compound; space group; theory; remark; result
Mo2C(010) on an InS(010) substrate; -; r2SCAN+rVV10 with HSE06 band edges; this method failed a lab check: a barrier's change between two metals on one substrate; "electron Schottky barrier 0.521 eV; hole Schottky barrier 1.37 eV"
CoSi2(110) grown on cubic CdS(110); -; r2SCAN+rVV10; this method failed a lab check: work of separation; work of separation 0.957 J m-2
Mo–Ga2AsP(110) interface; -; r2SCAN meta-GGA; -; specific interfacial energy 1.17 J m-2
Cr3C2(001) grown on Si(100); -; r2SCAN+rVV10; -; "shortest film–substrate distance 1.93 Å; interface dipole (ID) 0.152 eV"
Sc5Si3(0001) grown on NiSi2(111), lattice match 2; -; r2SCAN+rVV10; -; "work of separation 2.50 J m-2; shortest film–substrate distance 2.39 Å; contact potential difference (CPD) -2.19 eV"
Al(100) on a BiOF(001) substrate; -; r2SCAN+rVV10 with HSE06 band edges; this method failed a lab check: a barrier's change between two metals on one substrate; "electron Schottky barrier 0.188 eV; hole Schottky barrier 4.02 eV"
Ti on ZnTe(001); -; r2SCAN with HSE06 band edges; "this method failed a lab check: a barrier's change between two contacts on one III–V crystal; this method failed a lab check: a barrier's change between two nitrides or other such compounds on Si or Ge"; "electron Schottky barrier 1.13 eV; hole Schottky barrier 0.828 eV"
Pt(111)/LaAlO3(10−14) stack; -; r2SCAN+rVV10; this method failed a lab check: a work of adhesion's change between two substrates; "work of separation 1.36 J m-2; min(W_sep, 2γ_metal) 1.36 J m-2; Young–Dupré contact angle 111 degrees"
ScB2(11-20) grown on TiO2(112) (I4_1/amd); -; r2SCAN+rVV10; this method failed a lab check: work of separation; work of separation 1.98 J m-2
YSF(0001) grown on trigonal La2O3(0001); -; r2SCAN+rVV10; -; "work of separation 1.42 J m-2; shortest film–substrate distance 2.18 Å; interface dipole (ID) 1.57 eV"
K2HgO2(110)/K3AuO(110) stack; -; r2SCAN+rVV10 with HSE06 band edges; -; "valence band lineup (film measured from the substrate) -1.72 eV; conduction band lineup (film measured from the substrate) 0.157 eV"
AuTc/a-ZrO2; -; r2SCAN meta-GGA; "a learned potential made the glass; this method failed a lab check: effective work function on HfO₂"; effective work function 4.45 eV
body-centered cubic W(110) on an AlAs(110) substrate; -; r2SCAN+rVV10 with HSE06 band edges; this method failed a lab check: a barrier's change between two metals on one substrate; "electron Schottky barrier 0.539 eV; hole Schottky barrier 1.44 eV"
I41/a SrWO4(112) on P21/c La2SiO5(100); -; r2SCAN+rVV10 with HSE06 band edges; -; "valence band lineup (film measured from the substrate) -0.587 eV; conduction band lineup (film measured from the substrate) -0.879 eV"
InGaP2(100) [zincblende (110)] grown on CaSe(100); -; r2SCAN+rVV10; -; "work of separation 0.398 J m-2; shortest film–substrate distance 2.98 Å; interface dipole (ID) 0.871 eV"
monolayer WSi2N4 on Pt(100); -; r2SCAN+rVV10; -; "work of separation without relaxation 0.576 J m-2; vertical separation dz at the interface 2.98 Å; WF of the contact 5.79 eV; sheet-induced vacuum level shift -1.06 eV"
SrSc4Pt5; P4/mmm; r2SCAN+rVV10; -; "rigidity modulus 46 GPa; elastic modulus (E) 123 GPa"
SrPd5(10-10) on an AgGaSe2(110) substrate; -; r2SCAN+rVV10 with HSE06 band edges; this method failed a lab check: a barrier's change between two metals on one substrate; "electron Schottky barrier 0.306 eV; hole Schottky barrier 1.08 eV"
amorphous Ta0.9La0.1O2.4 on 4H-SiC; -; r2SCAN meta-GGA; a learned potential made the glass; "mass density of the insulator 7.07 g/cm³; gate dielectric optical permittivity ε_opt 4.07"
F-43m ZnTe(100) on Fm-3m NiO(100); -; r2SCAN+rVV10; -; "work of separation 0.914 J m-2; shortest film–substrate distance 2.01 Å; interface dipole (ID) 0.756 eV"
Fe3Al2Si4(010) grown on PbSe(110); -; r2SCAN+rVV10; -; "shortest film–substrate distance 2.37 Å; interface dipole (ID) -0.0533 eV"
In3Sn/a-Al2O3; -; r2SCAN meta-GGA; a learned potential made the glass; "work function of the separated electrode 3.96 eV; ideal work of separation with unrelaxed surfaces 0.442 J m-2"
NbWNi6; Pmm2; r2SCAN meta-GGA; -; volume per atom 11.8 Å3/atom
Au(100) grown on ZnCr2O4(100); -; r2SCAN+rVV10; -; shortest film–substrate distance 2.28 Å